## fcc iridium (Fm-3m, no. 225), Ga at a substitutional site
RPBE results
remark: the same calculation in PBEsol missed its lab check
relaxation volume: 0.3 Å³
slope of the defect formation energy versus biaxial strain in the (111) plane (tensile positive): -8 meV/%
strain coefficient of the formation energy for uniaxial stress along [100], tension positive: -2 meV/%

## indium gallium zinc oxide (P2/m, no. 10), pair made of N replacing O and N replacing O, with its cations ordered, in its lowest form at each charge
r2SCAN meta-GGA results
remark: the spin is unsure; the supercell may bias an open shell's anisotropy; not checked against measurements
formation energy shift per percent of tensile biaxial (001) strain, q = +2, at EF = EV: 13 meV/%
rate of change of formation energy with axial tensile strain, stress applied along [100] only, charge +2, electron chemical potential at the valence band maximum: -16 meV/%

## aqueous Si-O scission with H3PO4 as the etching species (Si(OH)3-OSiH3 cluster for SiO2), 3 further explicit waters, etchant at 1 mol/L, associative path
B3LYP-D4/C-PCM results
remark: this method missed its lab check
Gibbs free energy increase at 25 °C between the two points that define the ωB97M-V barrier: 71.1 kJ/mol

## polar o-Hf0.5Zr0.5O2 with 6.25% of the cations replaced by Y and 1.56% of the O sites left vacant as compensation, (111) film at +2% biaxial strain, one quasi-random Hf15Zr15Y2O63 cell
HSE06 on r²SCAN+rVV10 geometries results
remark: not checked against measurements
calculated band gap (counting any defect levels): 4.95 eV

## amorphous Al2O3 with 7.2 OH per nm², C atom (bonded to H, O and C) of intact adsorbed benzaldehyde, coverage 0.90 per nm²
r²SCAN+rVV10 results
remark: one small patch, and a learned potential made the glass; the surface is metastable, as it has a lower form
bond length d(C-H): 1.10 Å
bond length d(C-O): 1.24 Å
C–C bond length: 1.44 Å
height along the surface normal, measured from the adsorbate-free slab's topmost heavy atom: 0.1 Å

## α-ThSi2-type lanthanum digermanide, r2SCAN structure
r²SCAN + Boltzmann transport with a constant relaxation time results
remark: this method missed its lab check on Hall coefficients for a constant mean free path
initial slope dρ_H/dB of the ordinary Hall resistivity for B ∥ a at 295 K (negative if electron-like): -1.94 ×10⁻¹⁰ m³/C
295 K low-field ordinary Hall coefficient (B along c, electrons negative, holes positive): -8.35 ×10⁻¹⁰ m³/C
orientation-averaged normal Hall coefficient at 295 K (low field, negative for n-type conduction): -4.07 ×10⁻¹⁰ m³/C

## monoclinic ZrO2(-111), hydroxylated (4.5 bridging OH per nm²), reaction O-H* + Ru(EtCp)2 → O-Ru(EtCp)* + EtCpH (Ru(EtCp)2 = bis(ethylcyclopentadienyl)ruthenium) at a full inhibitor layer of (dimethylamino)trimethylsilane (bound by SiMe3(NMe2) + H* → SiC3H9* + C2H7N; 3.0 per nm²), 1.33 nm² cell, gas at 10 Pa
transition-state theory on ωB97M-V//r²SCAN+rVV10 results
remark: not checked against measurements; from a constrained structure, not a true saddle; the final products' energy is unknown; with estimated vibrations
common logarithm of the net per-site reaction rate in s⁻¹ at 150 °C, competition from other reactions ignored: -69.4
common logarithm of the net per-site reaction rate in s⁻¹ at 250 °C, competition from other reactions ignored: -56.5
common logarithm of the net per-site reaction rate in s⁻¹ at 350 °C, competition from other reactions ignored: -47.7

## hydroxyl-covered monoclinic HfO2(-111) with OH densities of 2.3 nm⁻² (terminal) and 2.3 nm⁻² (bridging), F atom (in F4HMoO; bonded to Mo; one of 2 alike) of the adsorbed product of the step O-MoF5* + H2O → O-MoF4(OH)* + HF (earlier: MoF6 binds at O-H and loses F as HF), coverage 0.76 per nm²
HSE06 ΔSCF on r²SCAN+rVV10 geometries results
remark: its lab check passed, but had no case like this; the product may have lower forms
EB(F 1s) (adsorbate-free surface E_vac = 0, calibrated to one experimental line): 690.48 eV

## gaseous RuCl(CO)3⁻, singlet, anion of: tricarbonylchlororuthenium
ωB97X-D3(BJ) results
zero-point energy: 0.705 eV
smallest harmonic wavenumber: 48 cm^-1
highest harmonic vibrational frequency: 2100 cm^-1

## copper (Fm-3m, no. 225), interstitial carbon atom paired with a substitutional phosphorus atom on the copper site, 108-site supercell, 4.04 Å apart, sharing 1 host neighbour, C beside 6 Cu
RPBE on rescaled r²SCAN geometries results
remark: not checked against measurements; may not be converged with the k-mesh
binding energy Eb (positive values indicate an attractive interaction): 0.002 eV

## HF2⁻-mediated Si–Ge bond scission in the SiGe model cluster Si(GeH3)3-GeH3 in water, 3 further explicit waters, etchant at 1 mol/L, associative path
ωB97M-V/C-PCM//B3LYP-D4 results
remark: this method missed its lab check; in ωB97M-V/SMD it lies below a neighboring minimum, so is no barrier from that side
ΔG(separated reactants → H-transfer TS3) at 25 °C: 95.1 kJ/mol

## the aqueous cleavage of the Ge-H bond of Ge(GeH3)3-H (a cluster model of germanium) by F⁻, 3 further explicit waters, etchant at 1 mol/L, direct path with no adduct
ωB97M-V/SMD//B3LYP-D4 results
remark: this method missed its lab check
ΔG(separated reactants → reactant complex) at 25 °C: 33.4 kJ/mol
G(TS) − ΣG(isolated reactants) at 25 °C for Ge–F formation and Ge–H scission with H transfer: 178.2 kJ/mol
Gibbs free energy change from the separated reactants to the product complex at 25 °C: 68.4 kJ/mol

## niobium monoarsenide (I4_1md, no. 109), freestanding 1.77 nm (001) film, 12 atomic layers, unlike faces with the top one Nb-terminated
PBEsol on rescaled r²SCAN geometries results
remark: not checked against measurements
per-atom excess energy E_exc vs. bulk (0 K): 0.270 eV/atom
excess energy normalized by the nominal surface area at 0 K: 2.19 J/m2

## a-SiN:H with 20 at.% H (Si44N62H26 model), reaction Si-N + HF → Si-F + H-N of one molecule with one Si-N bond, at one 1.86 Å bond picked for a low product, with the attacked Si bonded to 4 N, and the leaving N to 3 Si at angles of 120° and 128° to the bond, before the molecule comes
r²SCAN+rVV10 results
remark: the glass is a bond-switching model
partial charge of the attacked silicon from Bader analysis: 3.07 e
Bader effective charge of the departing N atom: -2.30 e

## wurtzite gallium mononitride, pair made of a vacant Ga site and O replacing N, in its lowest form at each charge
DD-r²SCAN results
remark: not checked against measurements
defect relaxation volume in charge state -1 at EF = E_VBM: 1.9 Å³
relaxation volume at charge -1, Fermi level at the bottom of the conduction band: -4.2 Å³
formation energy shift per percent of tensile biaxial (001) strain, q = -1, at EF = EV: -16 meV/%
lowest slope of formation energy vs. tensile strain among defect orientations, uniaxial stress along [100], charge -1, Fermi level at the valence band maximum: -23 meV/%
max. dE_f/dε over orientations (uniaxial stress ∥ [100], tensile ε > 0, q = -1, EF = E_VBM): 18 meV/%

## gas-phase reaction CoCl2 + SiH4 → CoHCl + SiH3Cl
PBE0-D3(BJ) results
remark: not checked against measurements; the saddle lies below the separated products; oxidative addition wasn't searched
single-step enthalpy barrier at 298 K from separated reactants: 63.3 kJ/mol
activation entropy at 298 K and 1 bar for a single step, relative to separated reactants: -112 J/(mol K)

## gas-phase dissociative electron attachment e⁻ + ScMe2(OH) → ScMe(OH) + CH3⁻
r²SCAN-D4//ωB97X-D3(BJ) results
remark: not checked against measurements
0 K thermochemical limit for the reaction: 2.83 eV

## N_O in amorphous In-Ga-Zn-O (In:Ga:Zn = 3:2:1), charge -1, as a nitride ion, with N bonded to Ga at 1.89 Å, Zn at 2.00 Å, In at 2.12 Å, In at 2.13 Å
r2SCAN meta-GGA results
remark: a learned potential made the glass
highest local vibrational mode frequency of the defect (harmonic, frozen host): 639 cm^-1
Bader charge of that N: -1.52 e

## SiO adsorbed on Si-terminated TaSi2(10-12)
r²SCAN+rVV10//rev-vdW-DF2 results
remark: the same calculation in rev-vdW-DF2 missed its lab check on binding energies
adsorption free energy in the harmonic approximation at 200 °C and 10 Pa: -1.75 eV
adsorption free energy in the harmonic approximation at 300 °C and 10 Pa: -1.50 eV
adsorption free energy in the harmonic approximation at 400 °C and 10 Pa: -1.25 eV

## ScCu4Sn intermetallic (F-43m, no. 216), r2SCAN structure
HSE06 + Boltzmann transport with a constant mean free path results
remark: not checked against measurements; the lattice has imaginary phonons at 295 K in one or more functionals
transverse orbital magnetoresistance Δρ/ρ at Bλ = 100 T nm (averaged over three axes): 1.6 %
transverse orbital magnetoresistance Δρ/ρ at Bλ = 1000 T nm (averaged over three axes): 32 %
orbital contribution to the longitudinal magnetoresistance at Bλ = 100 T nm, averaged over x, y and z: 0.99 %
orbital contribution to the longitudinal magnetoresistance at Bλ = 1000 T nm, averaged over x, y and z: 15 %

## aqueous complexation reaction [Pd(NH3)(H2O)3]2+ + NH3 = [Pd(NH3)2(H2O)2]2+ + H2O
ωB97M-V/C-PCM//B3LYP-D4 with no outer waters results
remark: the same calculation in ωB97M-V/SMD missed its lab check
binding constant expressed as log10 K at 25 °C: 14.0

## [Ta(C4H4O5)(OH)3(H2O)]⁰(aq), octahedral, singlet, ligand bound by 1 alcohol O and 1 carboxyl O, protonated at carboxyl O; ligand, in any protonation state: L-malate
B3LYP-D4/C-PCM with 12 explicit outer waters results
mean bond length from Ta to the ligand's alcohol O: 1.965 Å
average Ta–O(carboxyl) bond length: 2.166 Å
average Ta–OH bond length: 1.922 Å
Ta–water bond distance (avg.): 2.208 Å
H-bond count with outer waters (solute as donor): 4
total number of HBs accepted from the outer solvating waters: 4

## pristine TiN (100) facet, Cl atom (bonded to Al, and to Ti of the surface; one of 3 alike) of intact adsorbed AlCl3, coverage 0.86 per nm²
RPBE ΔSCF on r²SCAN+rVV10 geometries results
remark: not checked against measurements
Cl 2p3/2 XPS chemical shift referenced to Cl bonded to Al in the free AlCl3 molecule after addition of the adsorbate-free surface's work function: -3.43 eV

## 4H-carborundum, interstitial O, in the lowest form on its migration path
HSE06 hybrid DFT results
remark: a rival form or path lies close; not checked against measurements
lowest principal elastic dipole moment at charge 0 (positive sign: defect expands the lattice): 3.0 eV
intermediate eigenvalue of the elastic dipole tensor in charge state 0 (positive for lattice expansion): 7.7 eV
largest principal value of the elastic dipole tensor in charge state 0 (positive for lattice expansion): 31.7 eV